First-principles data

Formula  Space group  Functional  Remark  Electron effective mass [m0]
GaAl2As2Bi  Cm  mTASK  doubtful  0.19